{"formula": "3C-SiC", "sg": "F-43m", "case": "+0.5% biaxial strain in the (001) plane", "xc": "SCAN", "energy relative to the unstrained cell [meV/atom]": 0.883, "mean in-plane stress, positive in tension [GPa]": 2.277}
{"formula": "hexagonal Hg2Pr", "sg": "P6/mmm", "case": "shear strain of +2.4% between the [1-100] and [0001] directions", "xc": "SevenNet-0 (machine-learned potential)", "remark": "not the ground state", "energy relative to the unstrained cell [meV/atom]": 0.809, "shear stress [GPa]": 0.407}
{"formula": "orthorhombic Ni2FeCr", "sg": "Pmmm", "case": "biaxial ε_∥ = -0.8%, (001) plane", "xc": "SevenNet-l3i5 (machine-learned potential)", "energy relative to the unstrained cell [meV/atom]": 1.534, "mean in-plane stress, positive in tension [GPa]": -2.777}
{"formula": "hexagonal La2O3", "sg": "P-3m1", "case": "+2% biaxial strain in the (0001) plane", "xc": "PBE", "energy relative to the unstrained cell [meV/atom]": 8.404, "mean in-plane stress, positive in tension [GPa]": 4.049}